Simulation summary

With HSE06, we obtain for the (110) surface plane of monoclinic Au₂CuSn₄ (No. 12) (11.6 Å thin film) a computed bandgap of 0.00 eV.
Calculations on the (112̄0) surface plane of rhombohedral InSSeZr (No. 160) (3.6 Å thin film) with HSE06 yield a computed bandgap of 0.00 eV.
With HSE06, we obtain for the (010) surface plane of orthorhombic Ag₄CuIn (No. 38) (7.4 Å thin film) a computed bandgap of 0.00 eV.
With PBEsol, we obtain for the (110) surface plane of tetragonal Al₃Fe₄Ta (No. 123) (8.3 Å thin film) a computed bandgap of 0.00 eV.
Calculations on the (101̄0) surface plane of trigonal BaO₈RuV₂ (No. 164) (4.8 Å thin film) with HSE06 yield a computed bandgap of 1.31 eV.
Calculations on tetragonal AsCs₂F₅ (No. 107) with HSE06 yield a computed bandgap of 6.15 eV.
With HSE06, we obtain for the (001) surface of NiTi2O5 (Cmcm) (4.9 Å film) a computed bandgap of 4.35 eV.
With HLE17, we obtain for a thin (112̄0)-oriented layer of Al₃Pt₂ (with a thickness of about 8 Å) a computed bandgap of 0.00 eV.
Calculations on hexagonal Ag₂Nb (No. 191) with PBEsol yield a computed bandgap of 0.00 eV.
With SG4, we obtain for LiYS2 (R-3m) a computed bandgap of 1.71 eV.
Calculations on the (110) surface plane of tetragonal AlV₈ (No. 139) (6.3 Å thin film) with PBEsol yield a computed bandgap of 0.00 eV.
Calculations on the (010) surface plane of monoclinic CdHgSe₃Zn (No. 8) (6.3 Å thin film) with HISS yield a computed bandgap of 2.47 eV.
With PBEsol, we obtain for the (110) surface plane of tetragonal Ga₂GeSe (No. 122) (6.1 Å thin film) a computed bandgap of 0.00 eV.
With optPBE-vdW, we obtain for hexagonal NiO₂ (No. 186) a computed bandgap of 0.82 eV.
With HISS, we obtain for the (100) surface plane of tetragonal Ag₂GaSiSr (No. 107) (8.9 Å thin film) a computed bandgap of 0.00 eV.
Calculations on Pb6Te3Se2S (Pmm2) with HSE06 yield a computed bandgap of 0.81 eV.
Calculations on the (001) surface plane of cubic Nb₄SbSe₈ (No. 216) (10.6 Å thin film) with HISS yield a computed bandgap of 0.00 eV.
Calculations on the (110) surface plane of tetragonal Nb₈W (No. 139) (13.8 Å thin film) with GAM yield a computed bandgap of 0.00 eV.
Calculations on the (101̄0) surface plane of trigonal Ag₃Al₆Zn (No. 164) (10.2 Å thin film) with HSE03 yield a computed bandgap of 0.00 eV.
With r²SCAN, we obtain for the (110) surface plane of tetragonal CNNbTi (No. 109) (9.2 Å thin film) a computed bandgap of 0.00 eV.
With LDA, we obtain for the (110) surface plane of monoclinic CaI₄Li₂ (No. 12) (4.3 Å thin film) a computed bandgap of 3.55 eV.
With SCAN, we obtain for BaCaZnNSb (P21/m) a computed bandgap of 0.49 eV.
Calculations on the (010) surface of MgCd4Se2Te3 (Cm) (4.5 Å film) with PBEsol yield a computed bandgap of 2.12 eV.
With r²SCAN, we obtain for the (001) surface of Ge5Si (P21) (11.8 Å film, hydrogen-capped) a computed bandgap of 1.36 eV.